According to r²SCAN+rVV10, FeSc2O5H [P-3m1, trigonal] has an energy of formation of -2.78 eV per atom.

According to r²SCAN+rVV10, ZnSn2Cl6 [R3] has an energy of formation of -1.25 eV per atom.

According to a learned potential, which relaxed it where DFT didn't, RbTlPbS2 [P21/m] has a volume, as a learned potential alone relaxes it of 30.05 Å³ per atom, a formation energy, as a learned potential alone relaxes it of -0.718 eV per atom and an energy above rivals, as a learned potential alone relaxes it of -20 meV per atom.

At the r2SCAN level, Li3Ba3Sn2Bi [P-6m2, hexagonal] (spin-restricted) shows a density of 4.97 g/cm³, a cohesive energy of 2.92 eV/atom and a states at Fermi level of 0.018 per eV per atom.

At the r2SCAN level, monoclinic double perovskite Sr2CaMoO6 shows an electronic permittivity by r2SCAN of 4.29.

At the a study of an altermagnet's splitting in HSE06 (with r²SCAN+rVV10's k-mesh correction) level, TlCuFe2S4 [Fmm2, orthorhombic] (remark: from a coarse k-mesh) shows a mean altermagnetic splitting in HSE06 of 0.092 eV.

According to r²SCAN+rVV10, PbFe2Te4 [C2/m, monoclinic] has a volume of 30.8 Å³ per atom.

According to HSE06, CsK2CuO2 [P42/m, tetragonal] has a computed least direct gap of 3.05 eV.